Computed values

- SrMgPt4Sn2 in R-3m, rhombohedral, uniaxially strained by +1.5% along [0001], zero transverse strain: DFT (LDA) density of states within about 0.2 eV of the Fermi energy 0.360 states/eV per atom
- W5Ta in P4/mmm, tetragonal, -1% (001) biaxial strain: EAM (force field) total energy per atom referenced to zero strain 4.950 meV per atom, average of the two in-plane principal stresses (tension taken as positive) -4.930 GPa
- FeCo3Pd in P-1, triclinic: DFT-PBEsol density of states within about 0.4 eV of the Fermi energy 1.055 states/eV per atom, spin polarization near the Fermi level -56.53 %, maximum local spin moment 2.696 Bohr magnetons
- ordered Mg0.5Cd0.5B2 in Cm, monoclinic: DFT-PBEsol R(589 nm) 68.91 %, refractive index at 589 nm 0.993, extinction coefficient at 589 nm 2.967, refractive index at 193 nm 3.109, extinction coefficient at 193 nm 1.583
- Lu3In5 in Cmmm, orthorhombic, with the lattice vectors of Sc3In5: DFT-r2SCAN ⟨dNN⟩ 3.090 Å, average distance from the Lu site to its 12 nearest neighbors 3.177 Å
- GeGa4STe6 in P-3m1, trigonal: DFT-HSE06 theoretical VBM–CBM gap 0.00 eV
- MoMnBr5 in C2/c: DFT-PBEsol (remark: doubtful) CBM effective mass 1.13 m₀
- V2TiS4Se2 in P3m1: DFT (LDA) net magnetic moment μ 0.15 Bohr magnetons per atom
- CS14 in R-3m, rhombohedral, under an applied pressure of 1.5 GPa: HSE06+D3(BJ) theoretical min. direct gap 3.351 eV, directional harmonic mean hole mass ⟨1/mh*⟩⁻¹ 2.225 m₀
- alpha-Ta2C, applied [1-100]–[0001] shear of +2.25%: DFT (LDA) theoretical VBM–CBM gap 0.00 eV; vs measured: unstrained Ta2C (P-3m1): band gap = 0 eV (a metal, no gap)
- CuTlSeS in P-4, tetragonal: SCAN+rVV10 density of states within about 0.4 eV of the Fermi energy 0.172 states/eV per atom
- NiSe2 in C2/m, monoclinic, +3.6% (001) biaxial strain: DFT-PBEsol theoretical VBM–CBM gap 0.00 eV